Simulation summary

Q: What does r2SCAN meta-GGA give for NbMoO4 [Cmmm]?
A: The enthalpy of formation is -2.42 eV/atom.